Calculated properties

According to HSE, a SrMg₂Rh(001) slab (space group Cmcm) (film 16.0 angstroms in thickness) has a work function of 3.24 eV.
At the r²SCAN level, a RuCo₂Ni(112̄0) slab (space group P6̄m2) (film 3.8 angstroms in thickness) shows a work function of 4.35 eV.
At the DFT-LDA level, the (101) surface of Au2Sn (space group I4/mmm) (13.6 Å film) shows a work function of 4.55 eV.
At the HSE level, a Hf₄InC₂Sb(112̄0) slab (space group P6̄m2) (film 8.3 angstroms in thickness) shows a work function of 3.68 eV.
According to HSE, a CaCu₂Si(101̄0) slab (space group R3̄m) (film 5.9 angstroms in thickness) (remark: doubtful) has a work function of 3.70 eV.
At the HSE level, the (11-20) surface of GdCd2 (space group P6/mmm) (4.9 Å film) shows a work function of 3.98 eV.
At the HSE level, a NbNi₄(001) slab (space group Imma) (film 12.2 angstroms in thickness) shows a work function of 4.58 eV.
According to HISS, a (10-10) film of TaCrAlC (about 8 Å thick (on the ordered crystal's own axes), with Zr for the outermost Al) (remark: doubtful) has a work function of 4.07 eV.
According to r²SCAN, a VTlF₂(112̄0) slab (space group R3̄m) (film 8.2 angstroms in thickness) (remark: doubtful) has a work function of 2.94 eV.
According to r²SCAN, a Ti₅Co(101̄0) slab (space group P6₃/mmc) (film 4.7 angstroms in thickness) has a work function of 3.88 eV.
According to HSE, a RhCu₅(110) slab (space group P4/mmm) (film 5.5 angstroms in thickness) has a work function of 4.51 eV.
According to HSE, the (110) surface of HfFeIrGa (space group F-43m) (4.3 Å film) (remark: doubtful: this k-mesh is coarse for a metal) has a work function of 4.06 eV.
According to v2-sregTM, the (110) surface of Pd7Au3 (space group C2/m) (7.6 Å film) has a work function of 5.13 eV.
At the r²SCAN level, the (10-10) surface of ScCuGe (space group P-62m) (22.3 Å film) shows a work function of 3.08 eV.
According to DFT-LDA, a Ca₃Mg₄Y₂(101̄1) slab (space group P3̄m1) (film 12.9 angstroms in thickness) has a work function of 3.18 eV.
According to HSE, a (010) slab of MgNi₅ (thickness ~11 Å, Pt replacing the outermost Ni atoms) (remark: doubtful) has a work function of 5.22 eV.
At the HSE level, a (0001) film of CrPd3Cu3 (about 11 Å thick (on the ordered crystal's own axes), with V for the outermost Cr) shows a work function of 4.58 eV.
At the WC level, a Co₃PdNi₃(100) slab (space group I4mm) (film 3.8 angstroms in thickness) shows a work function of 4.27 eV.
According to r²SCAN, a CoCu₂(001) slab (space group I4/mmm) (film 16.5 angstroms in thickness) has a work function of 4.55 eV.
At the r2SCAN+rVV10 level, an Al₈Si(101) slab (space group I4/mmm) (film 14.4 angstroms in thickness) shows a work function of 4.27 eV.
At the mBEEF level, a Sc₂SbSe(112̄0) slab (space group P6̄m2) (film 3.9 angstroms in thickness) shows a work function of 4.34 eV.
According to optPBE-vdW, an Y₅Sn₃(100) slab (space group I4/mcm) (film 11.9 angstroms in thickness) has a work function of 3.68 eV.
According to vdW-DF-cx, a Ti₄Co₃(0001) slab (space group P6₃/m) (film 6.3 angstroms in thickness) has a work function of 3.69 eV.
At the DFT-LDA level, a MoNiB₂(010) slab (space group P2₁/m) (film 7.6 angstroms in thickness) shows a work function of 5.07 eV.